Formula	Symmetry	Case	Method	Remark	Electron effective mass [m_0]
higher manganese silicide Mn4Si7	-	-	HSE	-	1.45
Al3N2As	Cmc21	+1.5% biaxial strain in the (001) plane	TM	-	0.33
Sr5N2Se2	C2/m	+3% biaxial strain in the (001) plane	HSE	-	0.26
orthorhombic SrAg2GeS4	Pmn21	-	WC	-	0.20
Cu2ZnGeSe4	Pmn21	-	r²SCAN	doubtful: the gap is so narrow that the bands may be inverted	0.06
rhombohedral MgAlGaHfO6	R3	-	WC	-	0.41
tialite (aluminum titanate)	-	-	vdW-DF-C09	-	2.36
cubic NaUO3 (sodium uranate(V))	Pm-3m	-	HSE	-	1.27
rhombohedral C3H12InN	R3m	at 3 GPa	PBEsol+D3(BJ)+SOC	doubtful	2.12
monoclinic Ca3V2O8 (calcium orthovanadate)	C2/m	-1.5% uniaxial strain along [010]	r²SCAN	-	2.08
orthorhombic PbZrO3 (lead zirconate)	Amm2	+1.5% uniaxial strain along [001], other dimensions held	r²SCAN	-	0.37
rhombohedral KRhSe2	R-3m	+2% uniaxial strain along [0001], other dimensions held	MVS	-	0.37